{"formula": "α-cristobalite SiO₂ (101) with silanol number αOH = 4.9 nm⁻² (single silanols)", "case": "C atom (in a molecule with no bond to the surface; bonded to 2 H, N and C; one of 3 alike) of intact adsorbed NEt3, θ = 0.61 nm⁻²", "xc": "HSE06 ΔSCF on r²SCAN+rVV10 geometries", "remark": "not checked against measurements", "core-level C 1s binding-energy shift (relative to C bonded to 2 H, N and C in gaseous NEt3) [eV]": 0.48}